We ran r²SCAN on ZnAu2Sn in Pm and found that its average DOS within approximately ±0.2 eV of the Fermi level is 0.304 states/eV per atom, its average v_F is 9.284 10⁵ m/s, its unscreened plasma energy averaged over polarisation directions is 6.974 eV and its orientation-averaged ρλ product is 11.70 10⁻¹⁶ Ω m².
We ran HSE06 on AuCu5 in P4/mmm and found that its average DOS within approximately ±0.2 eV of the Fermi level is 0.224 states/eV per atom.
When W2Nb in Cmmm is calculated with WC, the average DOS within approximately ±0.2 eV of the Fermi level is 0.446 states/eV per atom.
When MgRh2NiC in P4/mmm is calculated with WC, the average DOS within approximately ±0.2 eV of the Fermi level is 0.286 states/eV per atom.
We ran r²SCAN+rVV10 on V2Mn in I4/mmm (-1.5% (110) biaxial strain) and found that its average DOS within approximately ±0.2 eV of the Fermi level is 0.459 states/eV per atom, its average v_F is 5.269 10⁵ m/s, its strain energy E_s is 6.609 meV per atom and its mean in-plane stress σ_∥ (positive = tensile) is -6.007 GPa.
We ran TM on MoVSi2 in P2/m and found that its average DOS within approximately ±0.2 eV of the Fermi level is 0.701 states/eV per atom and its average v_F is 5.064 10⁵ m/s.
We ran r²SCAN+SOC on Hf2WAl3 in R-3m (+3% strain applied along the [0001] axis) and found that its average DOS within approximately ±0.2 eV of the Fermi level is 0.580 states/eV per atom, its strain energy E_s is 11.39 meV per atom and its uniaxial stress (tension positive) is 6.961 GPa.
When Zr2Au2GaAl in P-6m2 is calculated with r²SCAN, the average DOS within approximately ±0.2 eV of the Fermi level is 0.735 states/eV per atom, the unscreened plasma energy averaged over polarisation directions is 3.815 eV, the free-carrier plasma energy in the ab plane is 3.417 eV, the bare c-axis plasma frequency ω_p,c is 4.508 eV, the orientation-averaged ρλ product is 14.68 10⁻¹⁶ Ω m² and the in-plane ρλ product is 20.39 10⁻¹⁶ Ω m².
When TiRu2RhAl2 in Cmmm is calculated with HSE06, the average DOS within approximately ±0.2 eV of the Fermi level is 0.237 states/eV per atom, the VRH shear modulus G is 125.0 GPa, the E_Hill is 317.5 GPa, the Poisson's ratio ν_H in the Hill approximation is 0.270, the longitudinal sound velocity v_l (polycrystalline) is 6.890 km/s and the polycrystalline transverse sound velocity is 3.869 km/s.
When vanadium tetraphosphide in C2/m is calculated with vdW-DF3-opt1, the average DOS within approximately ±0.2 eV of the Fermi level is 0.370 states/eV per atom.
When Ta4WRu in P4/mmm is calculated with r²SCAN, the average DOS within approximately ±0.2 eV of the Fermi level is 0.482 states/eV per atom, the unscreened plasma energy averaged over polarisation directions is 5.425 eV, the free-carrier plasma energy in the ab plane is 5.983 eV, the bare c-axis plasma frequency ω_p,c is 4.086 eV, the orientation-averaged ρλ product is 11.27 10⁻¹⁶ Ω m² and the in-plane ρλ product is 8.958 10⁻¹⁶ Ω m².
When Fe2Ni2Tl in R-3m is calculated with LDA, the average DOS within approximately ±0.2 eV of the Fermi level is 1.028 states/eV per atom, the spin polarization near the Fermi level is -61.56 % and the maximum local spin moment is 2.874 μ_B.
We ran PBEsol on MgZr3N in Pmmm and found that its average DOS within approximately ±0.2 eV of the Fermi level is 0.580 states/eV per atom.
We ran r²SCAN on AgCoSe2 in I-42d and found that its average DOS within approximately ±0.2 eV of the Fermi level is 0.842 states/eV per atom and its maximum local spin moment is 2.192 μ_B.
We ran r²SCAN on In4HgSeTe2 in P2/m (under an applied pressure of 1 GPa) and found that its average DOS within approximately ±0.2 eV of the Fermi level is 0.366 states/eV per atom.
When MgRhNi2C in P4/mmm is calculated with HSE06, the average DOS within approximately ±0.2 eV of the Fermi level is 0.330 states/eV per atom.
When MnIrCu2 in I4/mmm is calculated with r²SCAN, the average DOS within approximately ±0.2 eV of the Fermi level is 0.575 states/eV per atom, the average v_F is 3.822 10⁵ m/s, the spin polarization near the Fermi level is 6.53 % and the maximum local spin moment is 3.843 μ_B.
When tetragonal molybdenum digermanide is calculated with PBEsol, the average DOS within approximately ±0.2 eV of the Fermi level is 0.234 states/eV per atom, the average v_F is 3.989 10⁵ m/s, the unscreened plasma energy averaged over polarisation directions is 2.539 eV, the free-carrier plasma energy in the ab plane is 2.189 eV, the bare c-axis plasma frequency ω_p,c is 3.124 eV and the orientation-averaged ρλ product is 35.27 10⁻¹⁶ Ω m².
We ran r²SCAN on HfZr3C in Pm-3m (with the lattice vectors of HfZr3O) and found that its average DOS within approximately ±0.2 eV of the Fermi level is 1.038 states/eV per atom.
We ran PBEsol on niobium phosphide in Cmcm and found that its average DOS within approximately ±0.2 eV of the Fermi level is 0.548 states/eV per atom and its average v_F is 4.209 10⁵ m/s.
When SbCu in P63/mmc is calculated with MS2, the average DOS within approximately ±0.2 eV of the Fermi level is 0.420 states/eV per atom and the average v_F is 7.960 10⁵ m/s.
When VW2Mo5 in I4/mmm is calculated with LDA, the average DOS within approximately ±0.2 eV of the Fermi level is 0.529 states/eV per atom.
When InGa2N2As in Imm2 (-1.5% biaxial strain in the (001) plane) is calculated with r²SCAN, the average DOS within approximately ±0.2 eV of the Fermi level is 0.113 states/eV per atom, the strain energy E_s is 3.476 meV per atom and the mean in-plane stress σ_∥ (positive = tensile) is -2.293 GPa.
We ran PBEsol on V2CoC in R3m and found that its average DOS within approximately ±0.2 eV of the Fermi level is 0.836 states/eV per atom, its average v_F is 2.178 10⁵ m/s, its spin polarization near the Fermi level is -10.43 % and its maximum local spin moment is 0.510 μ_B.